At the PBEsol level, PtSn4 [Ccce] (remark: doubtful: it includes the strain energy of another functional's geometry) shows a formation energy of -0.3 eV per atom. According to PBEsol, Hf3Mo3Sn2 [R32] has a formation energy of -0.2 eV per atom. At the PBE level, WNiCuAl [P4mm] shows a formation energy of -0.1 eV per atom. According to RPBE+SOC, a sheet of WReSSe3 (remark: doubtful: it includes the strain energy of another functional's geometry) has a formation energy of -0.3 eV per atom. At the WC level, Ta3WSe8 [Cmmm] (remark: doubtful: it includes the strain energy of another functional's geometry) shows a formation energy of -0.5 eV per atom. According to AM05, Ni7Ge2Si2 [P3m1] (remark: doubtful: it includes the strain energy of another functional's geometry) has a formation energy of -0.4 eV per atom. At the PBE level, RuSi [P63/mmc] (started as NiAs type) shows a formation energy of -0.4 eV per atom. In experiments on RuSi (phase not stated), the formation enthalpy is -84.098 kJ/mol. According to vdW-DF, GeWSe4 [P2/m] has a formation energy of -0.2 eV per atom. At the LDA level, ordered InP0.6As0.4 [R3m] shows a formation energy of -0.2 eV per atom. At the PBE level, IrNi2Si6 [P-3m1] (remark: doubtful: it includes the strain energy of another functional's geometry) shows a formation energy of -0.4 eV per atom. According to PBE, ordered Ga0.5Al0.5P0.5Sb0.5 [R3m] has a formation energy of -0.2 eV per atom. According to PBE+U, Cs2Fe4Zn2O7 [P4_2/mnm] has a formation energy of -1.5 eV per atom. According to PBE+U, CaVPbO5 [C2/m] has a formation energy of -2.4 eV per atom. At the PBE level, PbMgSSe [R3m] shows a formation energy of -0.9 eV per atom. At the PBE level, Nb2MoVSe8 [Pm] (remark: doubtful: it includes the strain energy of another functional's geometry) shows a formation energy of -0.5 eV per atom. At the PBEsol level, Li2AgF6 [Cmmm] shows a formation energy of -1.7 eV per atom. At the PW91 level, Hf5C2N3 [I4/mmm] (remark: doubtful: it includes the strain energy of another functional's geometry) shows a formation energy of -1.5 eV per atom. At the WC level, PbSiO4 [P2_1] (remark: doubtful: it includes the strain energy of another functional's geometry) shows a formation energy of -1.7 eV per atom. At the PET-OMAD-S (machine-learned potential) level, Ti3AlN4 [P3m1] shows a formation energy of -1.5 eV per atom. At the PBE level, ordered TiS1.75Se0.25 [Pm] (remark: doubtful: it includes the strain energy of another functional's geometry) shows a formation energy of -1.3 eV per atom. According to PBE+U, CsVF4 [Pmmn] has a formation energy of -3.2 eV per atom. According to PET-OMat-S (machine-learned potential), HfNb5 [P2/m] has a formation energy of 0.0 eV per atom. According to SevenNet-0 (machine-learned potential), MgSn4S3Se2 [Cm] has a formation energy of -0.6 eV per atom. At the LAK level, Co3Pd [Imm2] (spins ferromagnetic) (remark: doubtful: it includes the strain energy of another functional's geometry) shows a formation energy of 0.1 eV per atom. According to PBE, ZrTi3O8 [Cmmm] has a formation energy of -3.1 eV per atom. According to r2SCAN+rVV10, SbVC2 [P6_3mc] (remark: doubtful: it includes the strain energy of another functional's geometry) has a formation energy of 0.7 eV per atom. At the PBE+D3(BJ) level, HfVS4 [C2/m] (in the ferromagnetic phase) shows a formation energy of -1.3 eV per atom. At the PET-OMat-S (machine-learned potential) level, Zn3Se2Te [P-3m1] shows a formation energy of -0.3 eV per atom. At the PBE+U level, GdErSe3 [Pnma] shows a formation energy of -2.1 eV per atom. At the PET-OMat-S (machine-learned potential) level, Ti3CoSi3Ge [Pm] shows a formation energy of -0.5 eV per atom. According to LAK, Zr2TiNbN4 [Pmmm] (remark: doubtful: it includes the strain energy of another functional's geometry) has a formation energy of -1.6 eV per atom. According to r2SCAN, Sc2AlAs3 [P-6m2] (remark: doubtful: it includes the strain energy of another functional's geometry) has a formation energy of -1.0 eV per atom.